Simulation summary

Calculations on Al₃AsN₂ (space group P3m1, trigonal) with DFT-PBEsol yield a volume per atom of 13.6 Å^3/atom.

With DFT-PBEsol, we obtain for MgTe₂Zn (space group P4̄m2, tetragonal) (+1% biaxial strain in the (001) plane) a conduction-band effective mass of 0.13 m0.